Computed values

Task: estimate the r²SCAN result for Mn7Co in R-3m.
Answer: cell volume per atom 14.7 Å³/atom

Q: What does r²SCAN+D3(BJ) give for C₅H₄N₂O₃S₂ in P1̄, triclinic (at p = 1 GPa)?
A: The lowest zone-center optical phonon frequency (negative if imaginary) is 69.64 cm⁻¹.